DFT results

Q: What does r²SCAN give for LiAgMnTe2 (space group Fdd2, orthorhombic)?
A: The largest local moment is 4.33 Bohr magnetons, the magnetization is 0.00 T and the energy of the lowest non-ferromagnetic order relative to the ferromagnetic state is -73 meV per magnetic atom.